We ran r²SCAN on an In atom (bonded to 6 O; 3.34 Å from the defect) at interstitial H (charge -1; as a hydroxyl; nearest metals In at 2.5 Å, In at 2.5 Å, In at 2.7 Å, Zn at 2.8 Å and In at 2.9 Å) in indium zinc oxide (amorphous, 1 In per 1 Zn) (remark: not checked against measurements; a learned potential made the glass; it may ionize in a larger cell; metals trap two of the electrons, and in HSE06 such forms are almost never as stable as charge +1; without the cell's charged background, about 0.2 eV higher per unit of positive charge; with the core hole its sign may differ) and found that its initial-state In 1s binding-energy shift (relative to its element's mean in the defect-free film) is -0.16 eV and its initial-state In 1s binding-energy shift (relative to the same atom without the defect) is -0.14 eV.